First-principles data

r2SCAN run on CdZn2O3 in Cm, [100]–[010] shear strain: +1.5% finished: mean NN distance = 2.005 Å, shortest Cd–neighbor distance in the first coordination shell = 2.169 Å, largest Cd–ligand distance in the first coordination shell = 2.208 Å
r2SCAN run on TaVWN3 in Amm2, +2.4% uniaxial strain along [001], other dimensions held finished: mean NN distance = 2.172 Å, shortest Ta–neighbor distance in the first coordination shell = 2.181 Å, largest Ta–ligand distance in the first coordination shell = 2.202 Å
PBE run on TiTa2IrCo8 in Cm, biaxially strained by +2% in the (001) plane, cell otherwise fixed finished: mean NN distance = 2.568 Å, shortest Ta–neighbor distance in the first coordination shell = 2.572 Å, largest Ta–ligand distance in the first coordination shell = 2.677 Å
PBEsol run on GdCu5 in P6/mmm, uniaxial ε_[11-20] = +2%, ε_⊥ = 0 finished: mean NN distance = 2.546 Å, shortest Cu–neighbor distance in the first coordination shell = 2.471 Å, largest Cu–ligand distance in the first coordination shell = 2.544 Å
PBEsol run on Na3BiO4 in Cmmm, -2.4% biaxial strain in the (001) plane, other dimensions held finished: mean NN distance = 2.196 Å, shortest Na–neighbor distance in the first coordination shell = 2.300 Å, largest Na–ligand distance in the first coordination shell = 2.563 Å
r2SCAN run on Ti3IrSi4 in Pm, biaxially strained by +1.6% in the (001) plane, cell otherwise fixed finished: mean NN distance = 2.512 Å, shortest Ir–neighbor distance in the first coordination shell = 2.508 Å, largest Ir–ligand distance in the first coordination shell = 2.702 Å
PBE+D3(BJ) run on Bi2Sb2S3Te3 in Cm, +2% biaxial strain in the (010) plane, other dimensions held finished: mean NN distance = 2.831 Å, shortest Sb–neighbor distance in the first coordination shell = 2.697 Å, largest Sb–ligand distance in the first coordination shell = 2.786 Å
PBE run on CdSe in Fm-3m, uniaxial ε_[111] = +3.6%, ε_⊥ = 0 finished: mean NN distance = 2.906 Å, shortest Se–neighbor distance in the first coordination shell = 2.906 Å, largest Se–ligand distance in the first coordination shell = 2.906 Å
PBE run on NbO2 in I41/amd, with the lattice vectors of TiO2 finished: mean NN distance = 1.908 Å, average distance from the Nb site to its 6 nearest neighbors = 2.027 Å
PBE run on B8 FeO in P63/mmc, uniaxial ε_[11-20] = +4.5%, ε_⊥ = 0 finished: mean NN distance = 2.158 Å, shortest Fe–neighbor distance in the first coordination shell = 2.158 Å, largest Fe–ligand distance in the first coordination shell = 2.175 Å
PBEsol run on SnSi2 in Imm2, with the lattice vectors of GeSi2 finished: mean NN distance = 2.312 Å, average distance from the Sn site to its 4 nearest neighbors = 2.454 Å
LDA run on Fe2PtMn9 in P4/mmm, with the lattice vectors of Fe2PtNi9 (remark: doubtful) finished: mean NN distance = 2.422 Å, average distance from the Mn site to its 12 nearest neighbors = 2.468 Å
PBE run on ScNi5 in P6/mmm, -2.4% uniaxial strain along [0001], other dimensions held finished: mean NN distance = 2.432 Å, shortest Sc–neighbor distance in the first coordination shell = 2.740 Å, largest Sc–ligand distance in the first coordination shell = 3.062 Å
PBE run on GeSi2N4 in P21/m, biaxially strained by +1.6% in the (001) plane, cell otherwise fixed finished: mean NN distance = 1.771 Å, shortest N–neighbor distance in the first coordination shell = 1.750 Å, largest N–ligand distance in the first coordination shell = 1.885 Å
LDA run on InB2N3, two-dimensional (2D) nanosheet, uniaxial strain ε_yy = +0.75%, y in-plane and ⊥ shortest lattice vector finished: mean NN distance = 1.553 Å, geometric thickness (center to center of the outermost atoms) = 0.000 Å, shortest In–neighbor distance in the first coordination shell = 2.006 Å, largest In–ligand distance in the first coordination shell = 2.007 Å, lateral strain ε_lat (in-plane) = -0.306 %
PBEsol run on MnCoFe2 in C2/m, [100]–[010] shear strain: +3.38% (remark: doubtful) finished: mean NN distance = 2.416 Å, shortest Co–neighbor distance in the first coordination shell = 2.418 Å, largest Co–ligand distance in the first coordination shell = 2.480 Å
PBEsol run on HfVSe4, two-dimensional (2D) nanosheet, biaxial in-plane strain ε = +2% finished: mean NN distance = 2.548 Å, geometric thickness (center to center of the outermost atoms) = 3.155 Å, shortest Hf–neighbor distance in the first coordination shell = 2.635 Å, largest Hf–ligand distance in the first coordination shell = 2.642 Å
PBEsol run on AgSbSe2 in R-3m, with the lattice vectors of AgAsSe2 finished: mean NN distance = 2.712 Å, average distance from the Sb site to its 6 nearest neighbors = 2.801 Å
r2SCAN run on Nb3Al in Pm-3n, with the lattice vectors of Nb3Pb finished: mean NN distance = 2.754 Å, average distance from the Al site to its 12 nearest neighbors = 2.991 Å
PBE+D3(BJ) run on PtPb2 in P-3m1, on the lattice of PtSb2 finished: mean NN distance = 2.722 Å, average distance from the Pb site to its 3 nearest neighbors = 2.722 Å
PBE run on GeSSe, sheet, on the lattice of SnSSe finished: mean NN distance = 2.563 Å, geometric thickness (center to center of the outermost atoms) = 2.950 Å, average distance from the Ge site to its 6 nearest neighbors = 2.585 Å
PBE run on ordered Cd0.5Hg0.5S0.75Se0.25 in P3m1, biaxially strained by +2% in the (10-10) plane, cell otherwise fixed finished: mean NN distance = 2.626 Å, shortest Hg–neighbor distance in the first coordination shell = 2.628 Å, largest Hg–ligand distance in the first coordination shell = 2.756 Å
PBEsol run on Ru4IrNi3 in Fmm2, -3% biaxial strain in the (010) plane, other dimensions held finished: mean NN distance = 2.521 Å, shortest Ir–neighbor distance in the first coordination shell = 2.540 Å, largest Ir–ligand distance in the first coordination shell = 2.578 Å
PBE run on Sc4In3N7 in C2/m, +2% uniaxial strain along [010], other dimensions held finished: mean NN distance = 2.252 Å, shortest N–neighbor distance in the first coordination shell = 2.206 Å, largest N–ligand distance in the first coordination shell = 2.363 Å
PBE run on WTa3N4 in P2/m, with the lattice vectors of WMo3N4 finished: mean NN distance = 2.178 Å, average distance from the Ta site to its 6 nearest neighbors = 2.187 Å
PBEsol run on YSc2In2N5 in R-3m, biaxially strained by +1% in the (11-20) plane, cell otherwise fixed finished: mean NN distance = 2.307 Å, shortest N–neighbor distance in the first coordination shell = 2.266 Å, largest N–ligand distance in the first coordination shell = 2.363 Å
PBE run on Ti3N2O3 in Cmc21, biaxially strained by +2.4% in the (001) plane, cell otherwise fixed finished: mean NN distance = 1.944 Å, shortest O–neighbor distance in the first coordination shell = 1.951 Å, largest O–ligand distance in the first coordination shell = 2.227 Å
PBE run on CrMoN2 in Pmm2, biaxially strained by +2% in the (001) plane, cell otherwise fixed finished: mean NN distance = 2.122 Å, shortest Cr–neighbor distance in the first coordination shell = 2.110 Å, largest Cr–ligand distance in the first coordination shell = 2.126 Å
PBEsol run on PbSrTi2O6 in Fm-3m, with the lattice vectors of BaSrTi2O6 finished: mean NN distance = 2.134 Å, average distance from the Pb site to its 12 nearest neighbors = 2.788 Å
PBEsol run on Ga2AlP3 in I-4m2, biaxially strained by +2% in the (110) plane, cell otherwise fixed finished: mean NN distance = 2.390 Å, shortest P–neighbor distance in the first coordination shell = 2.388 Å, largest P–ligand distance in the first coordination shell = 2.394 Å
PBE run on PdAu4Cu3Sn4 in C2/m, uniaxial ε_[010] = +1.6%, ε_⊥ = 0 finished: mean NN distance = 2.752 Å, shortest Cu–neighbor distance in the first coordination shell = 2.693 Å, largest Cu–ligand distance in the first coordination shell = 2.999 Å
PBEsol run on W6AlSiC4 in P-6m2, on the lattice of Ti6AlSiC4 finished: mean NN distance = 2.220 Å, mean radius of the first coordination shell around the tungsten site = 2.146 Å